Simulation summary

Within vdW-DF-cx, an Al substitutional on In in CsCl-type InRh (1 out of 16) (remark: doubtful: it includes the strain energy of another functional's geometry) is found to have an energy of substitution of -0.91 eV. A Br substitutional on S (site 2 of 3) in triclinic AlPS3Se (space group P1) (1 out of 18) was studied in DFT-r2SCAN, where its energy of substitution equals 0.57 eV. A Cu substitutional on Pt (6-fold site) in tetragonal Pt3Se4 (space group I4_1/amd) (1 out of 12) was studied in DFT-HSE06, where its energy of substitution equals 1.20 eV. Within DFT-HSE06, an As substitutional on P in monoclinic H2MnPCO6 (space group C2/m) (1 out of 4) is found to have an energy of substitution of 3.95 eV. Within r2SCAN+SOC, a Bi substitutional on P in triclinic AsCdPSn (space group P1) (1 out of 10) (remark: doubtful: it includes the strain energy of another functional's geometry) is found to have an energy of substitution of 0.83 eV. Within DFT-PBEsol, Ca substituting for Mg in MgY3O (space group R-3m) (1 in 7) is found to have an energy of substitution of 1.58 eV. Within BEEF-vdW, Pb substituting for Pt in Ru3PtPd2Si3 (space group Pm) (1 in 4) (remark: doubtful: it includes the strain energy of another functional's geometry) is found to have an energy of substitution of 3.53 eV. Within r2SCAN+D3(BJ)-ATM, a Zn substitutional on Ga in cubic GaRh7 (space group Fm-3m) (1 out of 4) is found to have an energy of substitution of 0.68 eV. Within DFT-r2SCAN, Fe substituting for Rh (11-fold site) in ZrRh5Si (space group P4/mmm) (1 in 20) is found to have an energy of substitution of 0.64 eV. Within DFT-PBEsol, a Te substitutional on Hf in K2PtCl6-type Cl6HfRb2 (1 out of 4) is found to have an energy of substitution of 6.28 eV. A K substitutional on Sc in rocksalt SSc (1 out of 16) was studied in MS-B86bl (remark: doubtful: it includes the strain energy of another functional's geometry), where its energy of substitution equals 1.51 eV. Within DFT-HSE06, a Zr substitutional on Hf in tetragonal Al5HfNi (space group P4/mmm) (1 out of 4) (remark: doubtful: it includes the strain energy of another functional's geometry) is found to have an energy of substitution of -0.47 eV. Within DFT-HSE06, a Li substitutional on Na (next to 4 As, 5 Na and 3 Tl) in monoclinic AsNa2Tl (space group P2_1/m) (1 out of 24) (remark: doubtful: it includes the strain energy of another functional's geometry) is found to have an energy of substitution of -0.24 eV. A Na substitutional on Ni in trigonal In3Ni2 (space group P-3m1) (1 out of 12) was studied in r2SCAN+rVV10, where its energy of substitution equals 1.65 eV. Within SevenNet-0 (machine-learned potential), a F substitutional on C in cubic BC4CuN4 (space group P-43m) (1 out of 16) is found to have an energy of substitution of 2.13 eV. A Ge substitutional on Si (4-fold site) in cubic Co3Si7 (space group Im-3m) (1 out of 28) was studied in r2SCAN+rVV10, where its energy of substitution equals 0.37 eV. Within DFT-PBEsol, a Tl substitutional on Al (4-fold site) in orthorhombic Al3La2Pd4Zn (space group C222) (1 out of 9) is found to have an energy of substitution of 0.75 eV. Ir substituting for Pt in PtAgF4 (space group Fmmm) (1 in 4) was studied in DFT-HSE06 (remark: doubtful: it relaxed to a cell whose proportions differ from the given one's by over 8%), where its energy of substitution equals -2.10 eV. A Pt substitutional on Au in hexagonal Au3Co2Hf3 (space group P-62m) (1 out of 9) was studied in SOGGA (remark: doubtful: it includes the strain energy of another functional's geometry), where its energy of substitution equals -0.81 eV. A B substitutional on C (next to 4 Si) in triclinic ordered Ge1.5Si5.5C (space group P1) (1 out of 4) was studied in PET-OMAD-S (machine-learned potential), where its energy of substitution equals -0.80 eV. Within rev-vdW-DF2, Te substituting for S (site 1 of 3) in Cd2Zn4S3Se3 (space group P3m1) (1 in 12) (remark: doubtful: it includes the strain energy of another functional's geometry) is found to have an energy of substitution of 0.82 eV. A K substitutional on Ti (15-fold site) in hexagonal Sn3Ti5 (space group P6_3/mcm) (1 out of 20) was studied in r2SCAN+SOC (remark: doubtful: it includes the strain energy of another functional's geometry), where its energy of substitution equals 2.96 eV. Within DFT-PBEsol, Bi substituting for Sb in Zn2Sn2P3Sb (space group C2) (1 in 4) is found to have an energy of substitution of 0.38 eV. A Mn substitutional on Mg in hexagonal Cu2Mg (space group P6_3/mmc) (1 out of 12) was studied in DFT-PBEsol, where its energy of substitution equals 1.16 eV.